Simulation summary

Crystal, Space group, System, Theory, Remark, Result
Sr7Au3, "P63mc, No. 186", r2SCAN-optimized geometry, PBEsol + Boltzmann transport with a constant mean free path, the same calculation in r2SCAN missed its lab check, apparent carrier concentration from the magnitude of the mean Hall coefficient at 295 K 1.03 ×10²² cm⁻³; Hall mobility per nm of mean free path at 295 K 1.45 cm2/V·s
parallel bilayer WSe2 on the sliding pathway with initial state AbA BcB and final state AbA CaC, -, "compressive normal stress of 1 GPa across the layers, letters run bottom to top, capital letters denote anions", r2SCAN+rVV10, not checked against measurements, monolayer 2D elastic constant C11 132.2 N/m; monolayer 2D elastic constant C12 25.9 N/m
zinc-blende GeSi, -, substitutional cobalt on the germanium site (Co_Ge), HSE06 hybrid DFT, this method missed its lab check on levels, free-to-bound emission linewidth at 300 K (hole capture in charge state -1) 0.22 eV
gas-phase reaction Al(CH3CH(CH2)CH3)2(CH3) → Al(CH3CH(CH2)CH3)(CH3CHCH2)(CH3) + CH3, -, -, rev-vdW-DF2//PBE0-D3(BJ), not checked against measurements, enthalpy change for the reaction at 298 K 299.8 kJ mol⁻¹
Si–N bond cleavage by aqueous OH⁻ in the silicon nitride cluster model Si(NH2)F2-NH2, -, "3 additional explicit H₂O, etchant at 1 mol L⁻¹, associative reaction path", ωB97M-V/SMD//B3LYP-D4, this method missed its lab check, "product-complex free energy at 25 °C, referenced to the free reactants -79.1 kJ mol⁻¹"
WCl5 adsorbed on freestanding monolayer h-BN, -, "undissociated, 0.74 molecules/nm²", r2SCAN+rVV10, not checked against measurements, Ead (negative values indicate attraction to the surface) -0.45 eV
"first TS of Si-O cleavage (SiO2 cluster model Si(OH)3-OSiH3, etching species F⁻, aqueous)", -, "no further explicit waters, etchant at 1 mol/L, associative path; at this point: Si-F forms", ωB97M-V/SMD//B3LYP-D4, -, Si–O(leaving group) Wiberg bond index 0.67; IAO partial charge of the central Si 1.92 e; partial charge on the leaving oxygen from intrinsic atomic orbital analysis -1.03 e; Wiberg bond index (WBI) for the incipient Si–F bond 0.17
Al(EtCp)I2 adsorbed on Al/Co-terminated CoAl(110), -, -, optB88-vdW//rev-vdW-DF2, "the same calculation in rev-vdW-DF2 missed its lab check; a bond is so stretched that an adsorbate may be little more than its pieces; some starts fell apart, so it may be short-lived", "adsorption energy, with more negative values meaning stronger binding -3.84 eV; E_form using solid Al and CH4, HI and H2 gases as references 0.89 eV"
amorphous oxide with a metal composition of In:Ga:Zn = 1:1:2, -, "In atom (neighbours O at 2.04, 2.12, 2.20 and 2.27 Å; nearest metal Zn at 2.99 Å; 2.3 Å from the defect) with the most spin in its sphere at an O vacancy (charge +1; the missing O was bonded to 1 In and 2 Zn; nearest metals Zn at 2.0 Å, Zn at 2.3 Å, In at 2.3 Å, Ga at 3.3 Å and Ga at 3.5 Å)", HSE06 on r2SCAN geometries, a learned potential made the glass; it may ionize in a larger cell; this form is never the stable one in HSE06, integrated s spin density within the atom's PAW sphere 0.090 electrons; p-orbital spin population in the atom's PAW sphere 0.035 electrons; nd↑ − nd↓ in the atom's PAW sphere 0.008 electrons
MoN, "Pnma, No. 62", H_i diffusion, PBEsol on rescaled r2SCAN geometries, not checked against measurements, migration barrier for 3D diffusion without ZPE correction 1.18 eV; energy barrier to diffusion in 3D with zero-point vibrational energy from r2SCAN 1.17 eV
Si–N bond cleavage by aqueous OH⁻ in the silicon nitride cluster model Si(NH2)(OH)2-N(SiH3)2, -, "3 additional explicit H₂O, etchant at 1 mol L⁻¹, associative reaction path", ωB97M-V/SMD//B3LYP-D4, this method missed its lab check; ωB97M-V's Si-N barriers are far below those from measured etch rates, "ΔG‡ component at 25 °C from the electronic energy in vacuum 88.3 kJ mol⁻¹; continuum solvation component of the Gibbs free energy barrier at 25 °C -41.2 kJ mol⁻¹; ΔZPVE term in ΔG‡ (25 °C) 1.0 kJ mol⁻¹; thermal enthalpy part of the Gibbs energy barrier at 25 °C -1.4 kJ mol⁻¹; entropic component of the activation free energy (−TΔS, 25 °C) 3.1 kJ mol⁻¹"
bare Ru(0001), -, "HfCl4 adsorbed on a full inhibitor layer of diethyl sulfide (bound by Et2S → C2H5S* + C2H5*; 2.5 per nm²), 1.57 nm² cell, gas at 10 Pa", transition-state theory on optB88-vdW//r2SCAN+rVV10, "not checked against measurements; the inhibitors move aside, over an unknown barrier; with estimated vibrations", "log10 θeq of the intact molecule at 250 °C, neglecting reactions 0.0"
intact Si–Si bond close to the SiO2/Si(001) interface, -, "0.2 Å into the amorphous SiO2 from interface 2, total charge 0, reaction: Si-Si + H2O → Si-OH + H-Si", HSE06 hybrid DFT, one path at one site in one model; the bonds that change differ from those named; an end point may not be fully relaxed; not checked against measurements, "energy of the reaction-path starting point relative to the neutral site and H2O at infinite separation 0.04 eV; apparent reaction barrier measured from the isolated neutral site and gaseous H2O 2.42 eV; final-state energy on the reaction path, measured from the unreacted neutral site and isolated H2O 0.48 eV"
amorphous In-Zn oxide (In:Zn = 1:3), -, "Zn atom (bonded to 4 O; 3.23 Å from the defect) at an O vacancy (charge +2; the missing O was bonded to 3 In and 1 Zn; nearest metals Zn at 1.7 Å, In at 2.6 Å, In at 2.7 Å, In at 2.8 Å and Zn at 3.2 Å)", r2SCAN meta-GGA, "not checked against measurements; a learned potential made the glass; includes a lasting rearrangement of the glass; without the cell's charged background, about 0.2 eV higher per unit of positive charge; with the core hole its sign may differ", Zn 1s BE shift (initial state only) vs. mean Zn BE of the defect-free film 0.16 eV; initial-state chemical shift of the Zn 1s XPS binding energy from the same atom's defect-free value 0.13 eV
"atomic F adsorbed on 4H-SiC(000-1), with one H on each top C atom", -, coverage of 1.02 nm⁻², ωB97M-V//r2SCAN+rVV10, not checked against measurements; a bond of the surface opens, Ead (negative values indicate attraction to the surface) -2.65 eV; adsorption energy using one-half the total energy of free F2 as the zero -1.83 eV
non-defect O atom near the interface of a-InGaZnO4 with an a-Al2O3 overlayer, -, "2.4 Å into the amorphous InGaZnO4 from interface 1, total charge +1, reaction: O-H → H on another O, sought towards the channel's middle", HSE06 + transition-state theory with a kT/h prefactor, one path at one site in one model; may include a change elsewhere in the stack; the products have a lower arrangement; not checked against measurements, log10 of the ZPE-corrected reverse rate constant in s⁻¹ at 125 °C 9.2; log10 of the ZPE-corrected reverse rate constant in s⁻¹ at 400 °C 11.0
saddle point for F migration into the Al/Sc-terminated (111) surface of Al3Sc, -, "F overlayer of areal density 4.6 nm⁻² (4 atoms per cell), most weakly held atom between its optimal sites on the surface and no more than 2.15 Å beneath it, remainder left adsorbed", rev-vdW-DF2, the saddle leads to a state with another adatom moved, atoms-in-molecules (AIM) charge of fluorine -0.89 e
two-atom system of uncharged C and Sr in free space, -, "lowest-energy state found, zero impact parameter, as a function of c.m. collision energy", scalar-relativistic LDA, not checked against measurements, internuclear separation at closest approach for E = 1000 eV 0.3922 Å; internuclear separation at closest approach for E = 3000 eV 0.245 Å
YZnSn2, "P4/nmm, No. 129", r2SCAN-optimized geometry, r2SCAN + spin-orbit coupling, -, areal ballistic conductance for transport normal to the (001) plane 0.349 ×10¹⁵ S/m²; areal ballistic conductance for transport normal to the (100) plane 0.518 ×10¹⁵ S/m²; areal ballistic conductance for transport normal to the (110) plane 0.479 ×10¹⁵ S/m²; areal ballistic conductance for transport normal to the (101) plane 0.499 ×10¹⁵ S/m²; areal ballistic conductance for transport normal to the (111) plane 0.471 ×10¹⁵ S/m²
bare (100) face of TiN, -, "Ru atom (bonded to 6 C, and to N of the surface) of intact adsorbed (benzene)(1,3-cyclohexadiene)ruthenium, surface coverage 0.86 nm⁻²", RPBE ΔSCF on r2SCAN+rVV10 geometries, "its lab check passed, but had no case like this; partly dissociated, with a bond stretched by over 18%; its calibration, in a metal, may not carry over; less sure for a transition metal in a compound", "Ru 3d5/2 binding energy (referenced to the Fermi level, calibrated to one measured line) 279.98 eV"
vapor-phase elimination of atomic O from FNO to give NF, -, -, PBE0-D3(BJ)//ωB97X-D3(BJ), not checked against measurements, bond dissociation energy (BDE) at 0 K 5.61 eV
oxygen vacancy in amorphous In–Ga–Zn–O (In:Ga:Zn = 1:1:4), -, "structure 6, 156 atoms per cell, EF = EC, μ = ½E(O2)", HSE06 hybrid DFT, a learned potential made the glass; not checked against measurements; corrected for the glass's own relaxation, "formation energy of the most stable site plus percolation barrier for migration, charge +2 3.89 eV"
Ta(HI)(NH)I(ads) on nitrogen-terminated ε-TaN(10-11), -, -, rev-vdW-DF2, -, "d(Ta_ads–N_surf), shortest 2.11 Å; shortest Ta-Ta bond length at the adsorbate/surface interface 2.73 Å; d(I_ads–Ta_surf), shortest 2.91 Å; d(N_ads–Ta_surf), shortest 2.16 Å; longest Ta-I bond length in the adsorbate 2.87 Å; iodine–hydrogen bond length in the adsorbate 1.72 Å"
Ti, "P63/mmc, No. 194", "random distribution of interstitial nitrogen, 3.1 defects per 100 lattice sites", DFT (PBEsol), -, typical nearest-neighbour N–N separation 4.89 Å; typical distance d(N–Ti) to the closest Ti atom 2.04 Å; typical nearest-neighbour Ti–Ti separation 2.83 Å